Simulation summary

F/a-HfO₂ at 6.7 F atoms nm⁻², Cl atom (in Cl5Si2; bonded to Si, and to Hf of the surface) of reacted Si2Cl6 (split into Cl5FSi2 (with F from the slab, on Hf) and Cl (on Hf)), coverage = 0.84/nm2 | r²SCAN on r²SCAN+rVV10 geometries (remark: one small patch, and a learned potential made the glass; the surface is metastable, as it has a lower form; other products may be lower) | Cl Bader charge (ground state) -0.73 e | Q_Bader of Cl (final state, incl. core-hole charge) 0.00 e | Bader electrons gained by the adsorbate upon core-hole creation (overestimates the charge transfer) 0.11
clean Pt(111) surface, Cl atom (bonded to 3 Pt of the surface) of the adsorbed product of the step AlCl3 → AlCl2* + Cl*, coverage = 0.94/nm2 | r²SCAN on r²SCAN+rVV10 geometries (remark: the program warned about the relaxation's electronic state; the product may have lower forms) | Cl Bader charge (ground state) -0.29 e | Q_Bader of Cl (final state, incl. core-hole charge) 0.04 e | Bader electrons gained by the adsorbate upon core-hole creation (overestimates the charge transfer) 0.70
Ru(0001), with a quarter layer of O in hcp hollows (2×2), Cl atom (bonded to S; one of 2 alike) of intact adsorbed SOCl2, coverage 0.99 per nm² | r²SCAN on r²SCAN+rVV10 geometries (remark: at best metastable, as a reacted form is lower) | Cl Bader charge (ground state) -0.24 e | Q_Bader of Cl (final state, incl. core-hole charge) 0.10 e | Bader electrons gained by the adsorbate upon core-hole creation (overestimates the charge transfer) 0.90 | CLS_max − CLS_min for Cl 2p3/2 over like atoms (initial state) 0.23 eV
hydroxyl-covered monoclinic ZrO₂(1̄11) with a bridging OH density of 4.5 × 10¹⁴ cm⁻², Cl atom (bonded to Ti, and to Zr of the surface; one of 2 alike) of intact adsorbed TiCl4, coverage = 0.75/nm2 | r²SCAN on r²SCAN+rVV10 geometries (remark: a bond of the surface opens) | Cl Bader charge (ground state) -0.69 e | Q_Bader of Cl (final state, incl. core-hole charge) -0.01 e | Bader electrons gained by the adsorbate upon core-hole creation (overestimates the charge transfer) 0.19 | CLS_max − CLS_min for Cl 2p3/2 over like atoms (initial state) 0.07 eV
amorphous SiO2 with 4.1 OH per nm², Cl atom (in ClOV; bonded to V) of the adsorbed product of the step O-H* + O-VOCl2* → (O)2VOCl* + HCl (earlier: VOCl3 binds at O-H and loses Cl as HCl), coverage 0.69 per nm² | r²SCAN on r²SCAN+rVV10 geometries (remark: one small patch, and a learned potential made the glass; the surface is metastable, as it has a lower form; the product may have lower forms) | Cl Bader charge (ground state) -0.45 e | Q_Bader of Cl (final state, incl. core-hole charge) 0.16 e | Bader electrons gained by the adsorbate upon core-hole creation (overestimates the charge transfer) 0.31
bare C54-TiSi2(001), Cl atom (bonded to Ti of the surface; one of 3 alike) of reacted WCl6 (split into Cl3W (on Si and Ti) and 3 × Cl (on Ti)), coverage 0.64 per nm² | r²SCAN on r²SCAN+rVV10 geometries (remark: the thin slab distorts; the surface is metastable, as it has a lower form; other products may be lower) | Cl Bader charge (ground state) -0.61 e | Q_Bader of Cl (final state, incl. core-hole charge) 0.00 e | Bader electrons gained by the adsorbate upon core-hole creation (overestimates the charge transfer) 0.51 | CLS_max − CLS_min for Cl 2p3/2 over like atoms (initial state) 0.07 eV
unpassivated silicon (100) in the p(2×2) tilted-dimer structure, Cl atom (bonded to Mo, and to Si of the surface; one of 4 alike) of intact adsorbed MoCl5, coverage = 0.85/nm2 | r²SCAN on r²SCAN+rVV10 geometries (remark: may be in another magnetic state; at best metastable, as a reacted form is lower; less sure, as electrons probably drifted into a level that the hole pulls down) | Q_Bader of Cl (final state, incl. core-hole charge) -0.06 e | Bader electrons gained by the adsorbate upon core-hole creation (overestimates the charge transfer) 0.52